Within DFT-HSE06, Cs6ZnTl6Ge6 [R-3] (temperature: 300) is found to have a lattice contribution to the thermal conductivity at 300 K, maximum over all directions (Boltzmann transport, HSE06) of 0.25 W/(m·K), a HSE06-BTE average κ_lat at 300 K with no isotope scattering of 0.24 W/(m·K), a relative weight of the four-phonon channel in the scattering of phonons that carry heat, from HSE06-based Boltzmann transport at 300 K of 12.1 %, a phonon MFP at 50% of cumulative κL at 300 K from the HSE06 Boltzmann transport equation of 21.0 nm, a lattice thermal conductivity along the a axis at 300 K from the Boltzmann transport equation with HSE06 of 0.25 W/(m·K) and a κph,b (300 K, HSE06 BTE) of 0.25 W/(m·K).
Within DFT-r2SCAN, BeB7As7Te [Pmm2] (temperature: 300) is found to have a r2SCAN-BTE phonon thermal conductivity at 300 K, maximised over all directions of 284.82 W/(m·K), an average lattice thermal conductivity κL at 300 K without isotope scattering (Boltzmann transport equation, r2SCAN) of 234.90 W/(m·K), a four-phonon scattering rate of heat-carrying phonons normalized to their total rate at 300 K (Boltzmann equation, r2SCAN functional) of 14.8 %, a phonon mean free path at which the normalized cumulative κL reaches 0.5 (BTE with r2SCAN, T = 300 K) of 374.5 nm, a κ_lat along the a axis at 300 K from the phonon Boltzmann equation in r2SCAN of 284.82 W/(m·K) and a κ_lat,b (300 K, BTE, r2SCAN) of 272.13 W/(m·K).